## (100) Ir₂LaGeP surface (P4/nmm), t_film = 6.2 Å
HISS+SOC results
remark: doubtful: it includes the strain energy of another functional's geometry
γ_surf: 1.4 J m⁻²

## (010) ZnCu₂GeS₂Se₂ surface (Pmn2₁), t_film = 13.2 Å
SevenNet-l3i5 (machine-learned potential) results
γ_surf: 0.1 J m⁻²

## Nb₃TaTi₄C₈ (C2/m)
optB88-vdW results
DOS within ~0.4 eV of E_F: 0.316 states/eV per atom

## Zn₂Ag₂SrBa (P3̄m1)
GGA-PBEsol results
volume: 26 Å^3/atom